{"compound": "In2Bi2Te5", "space_group": "#164", "method": "HSE06+D3(BJ)", "formation energy [eV per atom]": -0.29}
{"compound": "LuAuOS", "space_group": "#67", "method": "PBEsol", "formation energy [eV per atom]": -1.91}
{"compound": "ZnCd2S3", "space_group": "#36", "method": "r²SCAN+D3(BJ)", "static dielectric constant": 8.7}
{"compound": "AuLi2PSe4", "space_group": "#121", "method": "PBEsol+D4", "remark": "doubtful", "mean electronic relative permittivity": 9.424, "long-wavelength refractive index (mean over directions)": 3.070}
{"compound": "TaMoRu3Co3", "space_group": "#99", "method": "PBEsol", "formation energy [eV per atom]": -0.11}
{"compound": "YSc2In3S6", "space_group": "C2/m", "method": "r²SCAN", "remark": "doubtful", "electron effective mass [electron masses]": 0.93}
{"compound": "Hg4SSe3", "space_group": "#115", "method": "r²SCAN", "lowest optical phonon at the zone centre (negative if imaginary) [cm⁻¹]": 12.22}
{"compound": "La2Ni2GaAs", "space_group": "#187", "method": "SevenNet-l3i5 (machine-learned potential)", "shear modulus (Hill average) [GPa]": 21.60, "Young's modulus (Hill average) [GPa]": 59.66, "elastic constant C11 [GPa]": 128.1, "elastic constant C12 [GPa]": 97.08, "elastic constant C13 [GPa]": 64.02, "elastic constant C33 [GPa]": 86.28}
{"compound": "Ca3Mg", "space_group": "#221", "method": "r²SCAN", "volume [Å³ per atom]": 36.9}
{"compound": "Sr3Ti2ZrO9", "space_group": "#164", "system": "biaxially strained by +2.4% in the (0001) plane, cell otherwise fixed", "method": "r²SCAN", "remark": "without LO-TO splitting", "highest zone-center phonon [cm⁻¹]": 794}
{"compound": "RbMg4P2As", "space_group": "#123", "method": "PBEsol", "volume [Å³ per atom]": 24.6}
{"compound": "Cd3Hg2Zn3S8", "space_group": "#156", "system": "biaxially strained by -1% in the (0001) plane", "method": "Stillinger-Weber (force field)", "remark": "without LO-TO splitting", "highest zone-center phonon [cm⁻¹]": 451}
{"compound": "MgAgZn4Al6", "space_group": "C2/m", "method": "LDA", "density of states within about 0.4 eV of the Fermi level [states/eV per atom]": 0.318}
{"compound": "ZrCoZn", "space_group": "#63", "system": "under uniaxial strain of +1.6% in the [001] direction", "method": "r²SCAN", "remark": "without LO-TO splitting", "highest zone-center phonon [cm⁻¹]": 251}
{"compound": "PoGa2S4", "space_group": "#87", "system": "biaxially strained by +1.2% in the (001) plane", "method": "vdW-DF-cx", "energy relative to the unstrained cell [meV/atom]": 0.732, "mean in-plane stress, positive in tension [GPa]": 0.568}
{"compound": "YCuPdIn", "space_group": "#216", "method": "PBEsol", "remark": "without LO-TO splitting", "highest zone-center phonon [cm⁻¹]": 182}